Computed values

Compound, Symmetry, System, Method, Remark, Result
a-SiO2 (4.1 OH/nm²), -, "band of the O-H stretch of weakly hydrogen-bonded OH bonded to Si (one mode per cell) at the reacting site after the step O-H* + SiCl4 → O-SiCl3* + HCl, supercell cross-section 1.5 nm²", rev-vdW-DF2, "such values missed their lab check in r2SCAN+rVV10; one small patch, and a learned potential made the glass; the product may have lower forms", harmonic vibrational wavenumber ν̃ 3558 1/cm
gas-phase reaction Al(NEt2)3 + HF → AlF(NEt2)2 + HNEt2, -, -, ωB97M(2)//PBE0-D3(BJ), not checked against measurements, reaction enthalpy at 298 K -108.6 kJ mol⁻¹
a-InGaZnO (In:Ga:Zn = 4:2:3), -, "O atom (bonded to 3 In; 3.93 Å from the defect) at interstitial H (charge -1; as a hydroxyl; nearest metals In at 2.3 Å, Zn at 2.5 Å, In at 2.6 Å, Zn at 2.8 Å and In at 2.9 Å)", r2SCAN, "not checked against measurements; a learned potential made the glass; metals trap two of the electrons, and in HSE06 such forms are almost never as stable as charge +1; includes a lasting rearrangement of the glass; without the cell's charged background, about 0.2 eV higher per unit of positive charge; with the core hole its sign may differ", initial-state O 1s core-level binding energy shift relative to the O average in the defect-free film 0.18 eV; change in the atom's initial-state O 1s binding energy on introducing the defect 0.20 eV
amorphous Al2O3 with 7.2 OH per nm², -, "reaction O-H* + Mo(PhEt)2 → O-Mo(PhEt)(PhEt·H)* (Mo(PhEt)2 = bis(ethylbenzene)molybdenum) at a full inhibitor layer of aniline (bound by aniline + OH* → C6H6N* + H2O; 4.5 per nm²), 1.11 nm² cell", HSE06-D3(BJ)//r²SCAN+rVV10, "not checked against measurements; a structure isn't fully relaxed; a surface atom is drawn up, over an unknown barrier; from a constrained structure, not a true saddle; one patch of a glass that a learned potential made; the slab has a lower form", "saddle-point energy relative to the isolated reactants 9.04 eV; transition-state energy difference between the inhibited and uninhibited surfaces (inhibited − uninhibited, each at its best site) 8.68 eV"
"Si(100)-(2×1), with one H on each dimer atom", -, "etch step (*Si)2(*SiH)SiBr + HF(g) → (*Si)2SiBrF + *SiH2 (HF breaking the Si-Si dimer bond), 1.18 nm² cell", HSE06-D3(BJ)//r²SCAN+rVV10, "its k-points omit Γ, so the gap may be too wide", "calculated E_gap (thin slab, incl. surface states, before reaction) 2.10 eV; highest occupied level of the slab relative to the vacuum level before reaction -5.72 eV; lowest unoccupied level of the slab relative to the vacuum level before reaction -3.61 eV; calculated electronic gap of the thin slab model at the TS geometry, counting surface states 2.14 eV; calculated E_g of the thin slab with adsorbed products, surface states included 2.15 eV"
β-Si3N4(0001) bearing 6.0 NH2 groups and 6.0 NH groups per nm², -, "reaction N-H* + Si2Cl6 → N-SiCl3* + SiHCl3 (first ligand exchange; SiCl3 = trichlorosilyl), periodic surface cell, 1.50 nm²", ωB97M-V//r²SCAN+rVV10, not checked against measurements, "overall reaction energy, from separated reactants to separated products -1.32 eV; ΔE_rxn from the separated reactants to the adsorbed products, prior to desorption -1.92 eV; desorption energy of the gaseous product 0.60 eV"
CF4 adsorbed on TiN(111) with O occupying all sites of the next N layer, -, "undissociated, 1.08 molecules/nm²", r²SCAN+rVV10, an idealized termination, deformation energy of the surface 0.00 eV; adsorbate deformation energy 0.00 eV; interaction energy between the distorted adsorbate and distorted surface -0.24 eV; adsorption energy contribution from nonlocal vdW correlation -0.18 eV; zero-point energy change upon adsorption (ΔZPE) 0.01 eV; largest harmonic wavenumber of the adsorbed species 1240 1/cm
a single Pd adatom on two layers of pseudomorphic Pd on Ru(0001), -, -, RPBE, the same calculation in r2SCAN+rVV10 missed its lab check on metal adatoms; the added element's arrangement is assumed, energy change on adsorbing an isolated atom on the surface (negative if bound) -2.158 eV
one Sb atom on free-standing graphene with a single C vacancy whose 3 rim atoms are replaced by N, -, -, HSE06+rVV10 on r²SCAN+rVV10 geometries, not checked against measurements; assumes that the spin changes freely, through-plane migration barrier across the sheet from the landing site 4.56 eV
P in place of one Si atom 5.4 Å below the Si-terminated C49-TiSi2(021) surface, -, axes a < c < b, r²SCAN+rVV10 on rescaled rev-vdW-DF2 geometries, the same calculation in rev-vdW-DF2 missed its lab check on pure metals; the real surface would probably be partly covered by its own adatoms, formation energy of substitutional P at the Si site relative to PH3(g) − 3/2 H2(g) and Si(s) -0.46 eV
a-InGaZnO (In:Ga:Zn = 4:1:1), -, O atom (of those within 4 Å) whose 1s level changes most at an O vacancy (charge +2), LAK with a full core hole on r²SCAN geometries, such values missed their lab check; a learned potential made the glass; some sites include a lasting rearrangement of the glass, "O K-edge XANES onset energy shift with respect to the same atom in the defect-free host, averaged over the 3 sites where the absorber is bonded to 2 In and 1 Ga -0.38 eV; shift of the onset of the O K-edge absorption (relative to the same atom without the defect, mean over the 3 sites where it's bonded to 2 In, 1 Ga and 1 Zn) -0.43 eV; shift of the onset of the O K-edge absorption (relative to the same atom without the defect, mean over the 3 sites where it's bonded to 3 In) -0.21 eV; defect-induced shift of the O K-edge XANES centroid for the same atom (mean of 16 sites) -0.08 eV; shift in the center of gravity of the O K-edge absorption spectrum relative to the same atom in the defect-free structure, lowest value among 16 sites -0.40 eV; defect-induced shift of the O K-edge XAS centroid for the same atom (highest of 16 sites) 0.73 eV"
an extra Cu atom in hydrogenated amorphous silicon carbonitride (SiCN:H) with 21% H, -, "charge 0, mean over cells", DD-PBE0 on r²SCAN geometries, "not checked against measurements; the glass is a bond-switching model; charge or spin leaves the guest in some cells; the guest binds to a flaw of the glass in some cells; may be too low, as a lower state was found", E_m for migration 10 Å away from the lowest-energy site 1.62 eV
Mo3Al, Pm-3n, Al on Mo's site paired with one Mo vacancy, PBEsol, the same calculation in r2SCAN missed its lab check on diffusion in compounds, "migration barrier 3.33 eV; sum of defect formation energy and migration barrier, stoichiometric crystal at 300 °C 7.21 eV; migration energy referenced to the lowest-energy metastable state on the migration path 2.83 eV"
Ti–O bond cleavage in Ti(OH)3-OTi(OH)3 (TiO2 cluster model) by HO2⁻ in aqueous solution with the anion's O–O bond left intact, -, "extra explicit waters: 3, etchant: 1 M, path: new group binds to the metal first", ωB97M-V/SMD//B3LYP-D4, "this method missed its lab check; includes the metal's uptake of water; the metal may hold too few waters; forms with a further bridge, which can be much lower, were left out", "free-energy change from the separated reactants to the third intermediate at 25 °C (scissile bond intact, incoming non-water group coordinated to the metal) -70.6 kJ mol⁻¹; fourth transition-state free energy with respect to infinitely separated reactants (hydrogen transfer, 25 °C) -31.4 kJ mol⁻¹; Gibbs energy of the fourth intermediate relative to the separated reactants (with the bond whole and a new group other than water on the metal, 25 °C) -55.0 kJ/mol; ΔG(TS5, Ti-O breaking) at 25 °C relative to separated reactants -24.4 kJ mol⁻¹; G_rel of the product complex (25 °C, reference: infinitely separated reactants) -43.8 kJ mol⁻¹"
an O vacancy holding one H in amorphous In-Ga oxide (In:Ga = 1:1), -, "charge 0, with H bonded to Ga at 1.61 Å, Ga at 2.00 Å, and 2.53 Å from the nearest O", r2SCAN, a learned potential made the glass, Bader charge of H -0.48 e
free-standing (101) slab of tetragonal (P42/nmc) Hf0.5Zr0.5O2 with 5 cation layers, -, "indexing cell: 3.6 × 3.6 × 5.2 Å, cation order: alternating Hf/Zr planes, H2O coverage: 3 per 45 Å² cell on each face", one-shot HSE06 on r²SCAN+rVV10 orbitals and geometries, not checked against measurements, parent bulk phase energy with the monoclinic (P21/c) bulk set to zero 125.9 meV per cation
the aqueous cleavage of the Si-Si bond of SiH(NH2)2-SiH3 (a cluster model of silicon-rich nitride) by HF2⁻, -, "3 further explicit waters, etchant at 1 mol/L, associative path", ωB97M-V/SMD//B3LYP-D4, "this method missed its lab check; the change with temperature is unreliable; probably overstates the barrier, as another protonated group would leave first", "largest free energy barrier at 80 °C measured from the reactants or any preceding minimum 57.7 kJ mol⁻¹; log₁₀(k_TST/s⁻¹) per bond (80 °C, [etchant] = 1 M) 4.3"
decomposition of surface-bound HCOOH to surface-bound COOH and H on Mo(110) with 7.1 coadsorbed F atoms per nm², -, cell cross-section 1.12 nm^2, optB88-vdW//rev-vdW-DF2, "the same calculation in rev-vdW-DF2 missed its lab check on clean surfaces' barriers; the layer rearranges into a higher form than its reference, and a lower one may exist; the barrier may be too high, as the path starts above the reactants' lowest state", "E_TS − E_IS, with the adsorbed reactant as initial state 0.59 eV"
amorphous phase of MgSiO3, -, "reaction Mg-O + H2O → Mg-OH + H-O of one molecule with one Mg-O bond, at one 3.04 Å bond picked as typical, with the attacked Mg bonded to 5 O, and the leaving O to 2 Si at angles of 77° and 149° to the bond", PBE0-D3(BJ) on r²SCAN+rVV10 geometries, "barely checked against measurements; a learned potential made the glass; other bonds change too; probably about 0.2 eV too low, to judge by coupled cluster on molecules; the search is unsure in glasses with a metal; includes the molecule's move from another atom, where it may react more easily; the attacked bond doesn't fully break", activation energy E_a from the lowest-energy pre-reaction state at the bond 1.91 eV
reaction cyclo[CH2CH2CH2CHCHCH]* → chd* + H* on Si-terminated tetragonal MoSi2(112), -, "chd: 1,3-cyclohexadiene", r²SCAN+rVV10//rev-vdW-DF2, not checked against measurements, reaction energy with each species adsorbed separately -0.30 eV
pristine copper (111) substrate, -, "C atom (bonded to O and 2 C) of intact adsorbed acetone, surface concentration Γ = 1.14 nm⁻²", r²SCAN ΔSCF on r²SCAN+rVV10 geometries, not checked against measurements, "core-level C 1s binding-energy shift (relative to C bonded to O and 2 C in gaseous acetone, after adding the adsorbate-free surface's work function) -2.79 eV; initial-state part of the C 1s shift (relative to C bonded to O and 2 C in gaseous acetone, after adding the adsorbate-free surface's work function) 1.88 eV; final-state (screening) part of the C 1s shift (relative to C bonded to O and 2 C in gaseous acetone, after adding the adsorbate-free surface's work function) -4.67 eV"
the reaction CF3C(O)CCOH* → CF3C(O)CCO* + H* on Ir(211), -, -, r²SCAN+rVV10//rev-vdW-DF2, not checked against measurements, reaction energy with each species adsorbed separately -0.51 eV
a-InGaZnO (In:Ga:Zn = 5:1:6), -, "H atom (neighbours Zn at 1.59 Å (which has 3 O), Zn at 1.70 Å (3 O); nearest O at 2.48 and 2.75 Å) at an O vacancy holding one H (charge 0; as H on metal; the missing O was bonded to 3 In and 1 Zn; nearest metals Zn at 1.9 Å, In at 2.5 Å, Zn at 2.6 Å, In at 2.6 Å and In at 2.8 Å)", HSE06 on r²SCAN geometries, not checked against measurements; a learned potential made the glass; the structure isn't a minimum in HSE06; it may ionize in a larger cell; this form is never the stable one in HSE06, Fermi contact term of the ¹H hyperfine interaction 8.8 MHz; weakest principal hyperfine coupling to the hydrogen-1 nucleus 7.8 MHz; ¹H A-tensor principal value (middle by absolute value) 8.3 MHz; principal hyperfine parameter A_ii of ¹H (largest in magnitude) 10.3 MHz
substitutional V on the S site in freestanding monolayer 2H-MoS2, -, -, HSE06, "a hybrid suits the metal reservoir poorly; a lower bound, as the guest's own compounds aren't counted; not checked against measurements", "defect formation energy in the neutral charge state, Mo-rich limit, bulk bcc V as the V reservoir 1.41 eV; defect formation energy in the neutral charge state, S-rich limit, bulk bcc V as the V reservoir 2.87 eV"
germanium (Ge), -, "substitutional Cr, q = -1, 3 unpaired spins, without phonon-carrier scattering", HSE06 (partly with r²SCAN force constants) + T-matrix and Boltzmann transport, "the same calculation in r2SCAN missed its lab check on dopants that give free carriers; leaves out scattering by the defect's spin or reorientation; from a small supercell, whose images affect the defect strongly", concentration of defects at which the phonon thermal conductivity at 300 K falls by 10% 6e+17 cm⁻³; concentration of defects at which the phonon thermal conductivity at 300 K falls by 50% 2.6e+19 cm⁻³
Sr3Ag2, "R-3, #148", geometry optimized at the r²SCAN level, r²SCAN+SOC + Boltzmann transport with a constant mean free path, the same calculation in r2SCAN missed its lab check, "initial slope dρ_H/dB of the ordinary Hall resistivity for B ∥ a at 295 K (negative if electron-like) -0.927 ×10⁻¹⁰ m³/C; ordinary Hall resistivity per unit field ρ_H/B at 295 K for weak B along c (negative for electron-like conduction) 0.085 ×10⁻¹⁰ m³/C; ordinary Hall coefficient R_0 in the weak-field limit at 295 K, averaged over directions (negative for electron-like carriers) -0.589 ×10⁻¹⁰ m³/C"
monoclinic zirconium oxide, "P2_1/c, #14", Mn interstitial, DD-RSH-CAM, a lower state may be missing; less sure for a partly filled d or f shell; this method missed its lab check, (0/-) level relative to the valence band maximum 5.68 eV; (0/-) level's depth below the conduction band minimum 0.61 eV
gas-phase ion-pair formation e⁻ + GeMe3(CH2tBu) → GeMe2(CH2tBu)⁺ + CH3⁻ + e⁻, -, -, PBE0-D3(BJ)//ωB97X-D3(BJ), not checked against measurements, thermodynamic threshold energy at 0 K 9.35 eV
gas-phase reaction SnF2(OH)2 → SnF(OH)2 + F, -, -, ωB97M(2)//PBE0-D3(BJ), -, enthalpy of bond dissociation at 298 K 463.9 kJ mol⁻¹
gas-phase reaction Cu(acac)(PH3) → Cu(acac) + PH3, -, acac: acetylacetonato, r²SCAN-D4//PBE0-D3(BJ), this method missed its lab check, enthalpy of bond dissociation at 298 K 161.8 kJ mol⁻¹
Al2Y, Fd-3m, Y vacancy, r²SCAN + defect scattering theory, not checked against measurements, Δρ_0/c in the dilute limit 40.7 μΩ cm per at.%
"Mn–I pair (neutral atoms, isolated)", -, "lowest-energy state found, with respect to the isolated atoms", scalar-relativistic PBE0, not checked against measurements, pair interaction energy at an interatomic distance of 2.2 Å -1.776 eV